DFT results

[RPBE ΔSCF on r²SCAN+rVV10 geometries] bare NiAl(110), As atom (in AsH; bonded to H, and to 2 Ni and 2 Al of the surface) of reacted AsH3 (split into AsH (on Al and Ni) and 2 × H (on Ni)), coverage 1.08 per nm² (remark: not checked against measurements; other products may be lower): As 3d5/2 BE shift from As with 3 bonded H neighbors in AsH3 vapor (WF of the adsorbate-free surface added) = -3.25 eV
[r²SCAN ΔSCF on r²SCAN+rVV10 geometries] adsorbate-free Ru(0001), As atom (bonded to 3 Ru of the surface) of reacted AsH3 (split into As (on Ru) and 3 × H (on Ru)), surface coverage 0.99 nm⁻² (remark: not checked against measurements; other products may be lower): As 3d5/2 BE shift from As with 3 bonded H neighbors in AsH3 vapor (WF of the adsorbate-free surface added) = -3.72 eV, initial-state component of the As 3d5/2 XPS chemical shift with respect to As coordinated by 3 H in gaseous AsH3, after addition of the adsorbate-free substrate's work function = 0.63 eV, screening contribution ΔE_scr to the As 3d5/2 XPS shift from As with 3 H nearest neighbours in AsH3 vapour, after adding the surface's pre-adsorption work function = -4.35 eV
[r²SCAN ΔSCF on r²SCAN+rVV10 geometries] bare RuAl(110), As atom (in AsH; bonded to H, and to 2 Ru and Al of the surface) of reacted AsH3 (split into AsH (on Al and Ru) and 2 × H (on Ru)), coverage 1.00 per nm² (remark: not checked against measurements; other products may be lower): As 3d5/2 BE shift from As with 3 bonded H neighbors in AsH3 vapor (WF of the adsorbate-free surface added) = -3.72 eV, initial-state component of the As 3d5/2 XPS chemical shift with respect to As coordinated by 3 H in gaseous AsH3, after addition of the adsorbate-free substrate's work function = 0.45 eV, screening contribution ΔE_scr to the As 3d5/2 XPS shift from As with 3 H nearest neighbours in AsH3 vapour, after adding the surface's pre-adsorption work function = -4.17 eV
[r²SCAN ΔSCF on r²SCAN+rVV10 geometries] bare GaAs(110), surface As atom (bonded to Ga, and to 2 O of the adsorbate; 1.4 Å above the adsorbate-free surface's top heavy atom) beside reacted O3 (split into O2 (on As and Ga) and O (on Ga)), coverage 0.74 per nm² (remark: its lab check passed, but had no case like this; other products may be lower; less sure, as electrons probably drifted into a level that the hole pulls down): As 3d5/2 binding energy shift relative to the substrate peak = 1.90 eV, final-state contribution to the As 3d5/2 core-level shift relative to the substrate peak = 0.28 eV